DFT results

DFT-PBEsol predicts that H-phase Ti2AlN has a DOS within ~0.4 eV of E_F of 0.443 states/eV per atom.
DFT-PBEsol predicts that a Ge_Al center (4-fold site) in olivine-type MgAl2S4 (1 in every 8 substituted) has a substitution energy E_sub of 2.8 eV.